VW2Ge3Si3 in Cm, no. 8, As_Si defect (next to 2 Ge, 3 Si, 2 V and 3 W), 1 of 9 replaced by r²SCAN+SOC → electronic density of states near the Fermi level (within about 0.4 eV) 0.256 states/eV per atom
NbWC in P3m1, Ta substituting for W, 1 in 9 by GGA-PBEsol → electronic density of states near the Fermi level (within about 0.4 eV) 0.371 states/eV per atom
Hf5Zr2N7 in Immm, O substituting for N (site 3 of 4), 14.3% O by GGA-PBEsol → electronic density of states near the Fermi level (within about 0.4 eV) 0.303 states/eV per atom
ZrNbN2 in Pmma, no. 51, neutral C_i defect, periodic cell with 32 atoms by GGA-PBE → electronic density of states near the Fermi level (within about 0.4 eV) 0.361 states/eV per atom
AgCuAl2 in P4mm, no. 99, Li_Ag defect, 12.5% Li substitution by rev-vdW-DF2 → electronic density of states near the Fermi level (within about 0.4 eV) 0.338 states/eV per atom
Co2Ni3Al5 in Cmmm, no. 65 by GGA-PBE → electronic density of states near the Fermi level (within about 0.4 eV) 0.499 states/eV per atom
TiN (titanium(III) nitride) in P6_3/mmc, no. 194 by GGA-PBE → electronic density of states near the Fermi level (within about 0.4 eV) 0.368 states/eV per atom
Sn5Ge in P1, no. 1, Al_Sn defect (site 8 of 10), 1 of 20 replaced by GGA-PBE → electronic density of states near the Fermi level (within about 0.4 eV) 0.159 states/eV per atom
zinc blende SnGe by revPBE → electronic density of states near the Fermi level (within about 0.4 eV) 0.053 states/eV per atom
Ti6CN5 in P-1, no. 2, O_N defect (site 1 of 3), 1 of 10 replaced by r²SCAN → electronic density of states near the Fermi level (within about 0.4 eV) 0.397 states/eV per atom
MgLa2Ni2 in P4/mbm, no. 127, neutral V_La defect, periodic cell with 30 atoms by GGA-PBEsol → electronic density of states near the Fermi level (within about 0.4 eV) 0.726 states/eV per atom
rock salt aluminium arsenide by PW91 → electronic density of states near the Fermi level (within about 0.4 eV) 0.384 states/eV per atom
Ti2CSn MAX phase in P6_3/mmc, no. 194, Sb_Sn defect, (0001) biaxial strain ε∥ = +1.6% (ordered-cell indexing), 1 of 8 sublattice sites by GGA-PBEsol → electronic density of states near the Fermi level (within about 0.4 eV) 0.509 states/eV per atom
NbRu2Al in P4/mmm, neutral Ru-on-Nb antisite, 32-atom cell by GGA-PBE → electronic density of states near the Fermi level (within about 0.4 eV) 0.397 states/eV per atom
NbW3Se8 in Pmm2, no. 25 by r²SCAN+rVV10 (remark: doubtful) → electronic density of states near the Fermi level (within about 0.4 eV) 0.249 states/eV per atom
MnFeNi6 in P4/mmm, Li substituting for Ni (next to 4 Mn and 8 Ni), under -2% of biaxial strain in the (001) plane, 4.17% Li by GGA-PBEsol → electronic density of states near the Fermi level (within about 0.4 eV) 0.830 states/eV per atom, spin polarization near EF -16.73 %, M_tot per cell 37.45 μ_B, maximum local spin moment 3.237 μ_B